Computed values

When a Cl atom (in Cl3W; bonded to W, and to Rh of the surface) of the adsorbed product of the step WCl4* → WCl3* + Cl* (earlier: WCl5 dissociates at its bond to Cl) on Rh(111) (clean surface) (surface coverage 1.01 nm⁻²) is calculated with r²SCAN+rVV10 (remark: the product may have lower forms), the bond length Cl-W is 2.33 Å, the bond length Cl-Rh (to the surface) is 2.49 Å and the height above the adsorbate-free surface's top heavy atom is 2.6 Å. We ran r²SCAN+rVV10 on a Cl atom (in Cl4W; bonded to W; accepting 2 H bonds from O; one of 4 alike) of the adsorbed product of the step O-H* + WCl5 → O-WCl4* + HCl on (0001)-oriented α-Al2O3 with its surface hydroxylated to 15.3 bridging OH per nm² (surface coverage 0.73 nm⁻²) (remark: the product may have lower forms) and found that its bond length Cl-W is 2.35 Å, its shortest hydrogen-bond length from H to its acceptor (accepted from O) is 2.28 Å and its height above the adsorbate-free surface's top heavy atom is 2.9 Å.